Simulation summary

crystal  space group  case  theory  remark  ²⁷Al C$_Q$ [MHz]
α-aluminium oxide  R-3c, #167  point defect V$_{\mathrm{Al}}$, charge +2, spin 3/2, about C1 symmetry, nucleus: Al with 6 O at 1.82 to 2.00 Å, 3.49 Å from the atom with the most spin  DD-PBE0 on HSE06 geometries  a lower, rearranged state exists; the state is in doubt; the sign means little, as η is near 1  -2.79